Simulation summary

Compound	System	Method	Remark	Principal ¹³C hyperfine coupling constant of smallest magnitude [MHz]	A(¹³C) principal value (second largest in magnitude) [MHz]	¹³C hyperfine principal value A_zz (largest in magnitude) [MHz]	Core contribution to A_iso(¹³C) [MHz]
4H-silicon carbide	Ag_Si, 4H polytype, charge -2, spin 1/2, on the hexagonal site of Si, about C1 symmetry, nucleus: C with 3 Si at 1.81 to 1.83 Å and 1 Ag at 2.14 Å, 3.44 Å from the atom with the most spin	HSE06	-	7.64	8.01	75.9	-26.3
diamond (carbon)	Mg_C-S_C associate, charge -1, spin 1/2, about Cs symmetry, nucleus: C with 3 C at 1.52 to 1.54 Å and 1 S at 1.71 Å, 1.71 Å from the atom with the most spin, mean of 2 alike	HSE06	this charge is never the stable one; probably depends on the cell's size	31.0	32.0	34.4	1.15